Computed values

Crystal & Space group & System & Method & Remark & Result \\
\hline
Sc-substituted wurtzite AlN (45.8% cation-site substitution) & - & stress-free, Al$_{26}$Sc$_{22}$N$_{48}$ SQS supercell, one configuration & GGA-PBEsol & - & κ$_⊥$ (static, perpendicular to c, fixed strain) 10.63; c-axis static dielectric constant, strain-clamped 18.46 \\
MoP & P-6m2 & free-standing 1.11 nm thick (0001) film, 7 atomic layers, both faces Mo-terminated, 300 K, current along [11-20], by projection on atomic spheres & r²SCAN & - & G$_{layer}$/G$_{total}$ (ballistic, layer 1 from the top, Mo) 23.7 %; G$_{layer}$/G$_{total}$ (ballistic, layer 2 from the top, P) 1.0 %; G$_{layer}$/G$_{total}$ (ballistic, layer 3 from the top, Mo) 24.6 %; G$_{layer}$/G$_{total}$ (ballistic, layer 4 from the top, P) 1.3 % \\
free-standing (101) slab of tetragonal (P42/nmc) HfO$_2$ with 5 cation layers & - & Miller indices referred to a 3.6 × 3.6 × 5.2 Å cell, clean surface & PBEsol on r2SCAN+rVV10 geometries & not checked against measurements & energy of the parent bulk crystal relative to the bulk monoclinic (P21/c) phase 134.8 meV per cation \\
zinc-blende GaAs & F-43m & P on As's site next to a vacancy of As, in the lowest form on its migration path & GGA-PBEsol & a rival form or path lies close; the same calculation in r2SCAN missed its lab check & V$_{rel}$ (q = +1, E$_F$ = VBM) -15.1 Å3; relaxation volume (charge state +1, electron reservoir at the CBM) 2.1 Å3 \\
gaseous AlMe(OSiMe3) & - & name: methyl(trimethylsiloxo)aluminium & PBE0-D3(BJ)//ωB97X-D3(BJ) & not checked against measurements & vertical ionization energy 7.23 eV; adiabatic ionization energy (AIE) including structural rearrangement of the cation 6.15 eV; vertical first electron affinity 0.72 eV; adiabatic electron affinity (EA_a) 1.04 eV; vertical electron detachment energy of the anion 1.39 eV \\
Σ9 (114)[1-10] symmetric tilt grain boundary in bcc W & - & 34-site bicrystal, 4.5 Å wide at its narrowest, GBs every 13 Å, 450 eV basis cutoff, strained along the GB normal at 0 K with lateral lattice constants fixed, ε = 0 at the pristine bicrystal length, positive = tensile & r²SCAN & not fully relaxed & axial stress at an applied strain of 14.25% 20.6 GPa; axial stress at an applied strain of 15% 21.8 GPa \\
gas-phase reaction Ti(MeCp)(OiPr)3 → Ti(MeCp)H(OiPr)2 + Me2CO & - & - & r2SCAN-D4//PBE0-D3(BJ) & not checked against measurements & single-step barrier height in enthalpy at 298 K 203.3 kJ mol⁻¹ \\
amorphous mixed oxide of indium, gallium and zinc in the atomic proportions 2:1:2 & - & O atom (neighbours Ga at 1.84 Å (which has 4 O), Zn at 2.09 Å (4 O), In at 2.23 Å (6 O), In at 2.30 Å (6 O)), defect-free quenched configuration #4, spectral broadening 1 eV, measured ZnO peak used as the energy calibration standard & r2SCAN with half a core hole & not checked against measurements; a learned potential made the glass & X-ray absorption cross-section σ at O K-edge peak 1 of 4 1.11 Mb; O K-edge XAS intensity at the top of peak 2 of 4 (as a cross section) 0.93 Mb; O K-edge absorption cross section at the 3rd of 4 peaks 0.76 Mb; O K-edge NEXAFS peak height (absolute cross section, 4th of 4 peaks) 0.53 Mb \\
amorphous InGaZnO$_4$ cooled from the melt at 270 K/ps & - & O atom (bonded to 1 In, 1 Ga and 1 Zn; 3.30 Å from the defect) at an O vacancy holding two H (charge +2; as one H on metal and a hydroxyl; the missing O was bonded to 1 In, 1 Ga and 2 Zn; nearest metals Ga at 1.8 Å, In at 2.1 Å, Zn at 2.4 Å, Zn at 2.5 Å and In at 3.5 Å) & r²SCAN & not checked against measurements; a learned potential made the glass; without the cell's charged background, about 0.2 eV higher per unit of positive charge; with the core hole its sign may differ & initial-state O 1s core-level shift (CLS) from the mean O binding energy in the defect-free film 0.58 eV; initial-state chemical shift of the O 1s XPS binding energy from the same atom's defect-free value 0.22 eV \\
the gas-phase dissociation MoO(acac)2 → MoO(acac) + acac & - & acac: acetylacetonato & r2SCAN-D4//ωB97X-D3(BJ) & not checked against measurements; a ground state's spin is unsure & bond dissociation energy (BDE) at 0 K 4.05 eV \\
wurtzite gallium nitride & No. 186 & Rh$_\text{i}$ defect, lowest-energy configuration for each charge state & DD-r2SCAN & not checked against measurements & (0/−1) defect level above the top of the valence band 2.85 eV; rate of change with pressure of E$_T$ − E$_V$ for the (0/-1) level 10 meV/GPa; d(E$_C$ − E$_T$)/dp, 0/-1 level 27 meV/GPa \\
fully H-covered 4H-SiC(0001) (one adatom on each surface Si site) & - & O atom (in H3O4Ru; bonded to H and Ru, and to Si of the surface; O-Ru 2.14 Å, O-surface Si 1.76 Å; one of 2 alike) of reacted RuO4 (split into ORu (on C and Si) and 3 × OH (with H from the slab, on Si)), adsorbed at an areal density of 1.02/nm² & r2SCAN ΔSCF on r2SCAN+rVV10 geometries & its lab check passed, but had no case like this; other products may be lower & O 1s XPS peak position on a binding-energy scale zeroed at the adsorbate-free surface's vacuum level and calibrated with one measured line 536.99 eV \\